Calculated properties

zirconium(IV) chloride [P2/c] / r2SCAN+rVV10 / calculated density 2.85 g/cm³ / E_compound − E_competing phases -430 meV atom⁻¹ / cohesive energy 4.41 eV atom⁻¹; vs experimental value: density 2.8 g/cm³ (298 K), cohesive energy 4.28 eV per atom (heats of formation)
GaVO2 [R-3m] / r2SCAN / calculated density 5.64 g/cm³ / E_compound − E_competing phases 146 meV atom⁻¹ / cohesive energy 5.27 eV atom⁻¹ / density of states at the Fermi level 0.25 per eV per atom
KZr3O2N2 [P63mc] / r2SCAN / calculated density 5.90 g/cm³ / cohesive energy 6.45 eV atom⁻¹ / density of states at the Fermi level 0.469 per eV per atom
Li13W15N28 [R3] / r2SCAN / calculated density 10.01 g/cm³ / E_compound − E_competing phases 58 meV atom⁻¹ / cohesive energy 5.64 eV atom⁻¹ / density of states at the Fermi level 0.38 per eV per atom
CuMgBeInTe4 [I-4] / r2SCAN+rVV10 / calculated density 5.25 g/cm³ / E_compound − E_competing phases 25 meV atom⁻¹ / cohesive energy 3.33 eV atom⁻¹
ordered Ge0.5Si0.5Se2 [P21] / r2SCAN+D4 / calculated density 4.18 g/cm³ / E_compound − E_competing phases 4 meV atom⁻¹
K4Hf3Ti9N16 [P1] / r2SCAN / calculated density 5.94 g/cm³ / E_compound − E_competing phases 46 meV atom⁻¹ / cohesive energy 5.97 eV atom⁻¹
NbCF [P4/mmm] / r2SCAN / calculated density 5.37 g/cm³ / E_compound − E_competing phases 336 meV atom⁻¹ / cohesive energy 6.32 eV atom⁻¹ / density of states at the Fermi level 0.08 per eV per atom
Y2HfS5 [Pnma] / r2SCAN / calculated density 5.29 g/cm³ / E_compound − E_competing phases 12 meV atom⁻¹ / cohesive energy 5.84 eV atom⁻¹
Lu6PdGe2Si8 [Pmm2] / r2SCAN / calculated density 8.01 g/cm³ / E_compound − E_competing phases 28 meV atom⁻¹ / cohesive energy 5.11 eV atom⁻¹ / density of states at the Fermi level 0.39 per eV per atom
CsHf2N3 [R3m] / r2SCAN / calculated density 9.58 g/cm³ / E_compound − E_competing phases 30 meV atom⁻¹ / cohesive energy 6.08 eV atom⁻¹
AgScTe2 [Fd-3m] / r2SCAN / calculated density 6.30 g/cm³ / cohesive energy 3.73 eV atom⁻¹